r²SCAN + one-dimensional multiphonon theory with HSE06 coupling run on beta-silicon nitride, Pt interstitial (Ptᵢ), spin state with total moment 1 μB for defect charge +1 and 0 μB for defect charge 0 (remark: the carrier changes its orbital on the way; one vibration describes it poorly; from an extrapolated curve; other routes probably dominate; depends on where the coupling is taken; such values missed their lab check badly, and real capture can be far faster) finished: direct multiphonon capture cross-section at 300 K (hole capture at charge 0) = 1.7e-17 cm²
r²SCAN run on amorphous mixed oxide of indium, gallium and zinc in the atomic proportions 4:2:3, Zn atom (bonded to 4 O; to 5 O without the defect; 3.46 Å from the defect) at an O vacancy holding two H (charge +2; as one H on metal and a hydroxyl; the missing O was bonded to 1 In, 1 Ga and 2 Zn; nearest metals Ga at 1.8 Å, Zn at 2.1 Å, In at 2.5 Å, Zn at 2.9 Å and Zn at 3.5 Å) (remark: not checked against measurements; a learned potential made the glass; without the cell's charged background, about 0.2 eV higher per unit of positive charge; with the core hole its sign may differ) finished: initial-state Zn 1s binding-energy shift (relative to its element's mean in the defect-free film) = 0.14 eV, initial-state Zn 1s binding-energy shift (relative to the same atom without the defect) = 0.20 eV
PBEsol + Boltzmann transport with a constant relaxation time run on WAl4 in Cm, r2SCAN structure, axes c < a < b (remark: the same calculation in r2SCAN missed its lab check on Hall coefficients for a constant mean free path; the mean Hall coefficient's sign depends on the scattering that is assumed; so anisotropic that a polycrystal's value can lie far from the mean) finished: ordinary weak-field Hall coefficient at 295 K (negative if electron-like) (averaged over directions) = -4.79 ×10⁻¹⁰ m³/C
r²SCAN-D4//ωB97X-D3(BJ) run on gas-phase ligand exchange between Al(CH₃)₂Cl and Al(C₂H₅)₃ to form Al(C₂H₅)(CH₃)Cl and Al(C₂H₅)₂(CH₃) (remark: not checked against measurements) finished: reaction enthalpy at 298 K = -0.9 kJ/mol